Calculated properties

Rh$_6$CoPt$_2$, thin (100)-oriented layer, approximately 11 Å thick, indexed in the ordered unit cell, with Ir on the outermost Rh sites by HSE06 => highest spin moment of any atom 2.477 μ_B
CuB2SnO6 (P-1), S substituting for O (site 1 of 3), 1 in 18 by r²SCAN+rVV10 => net spin magnetization integrated over the cell 3 μ_B, highest spin moment of any atom 0.728 μ_B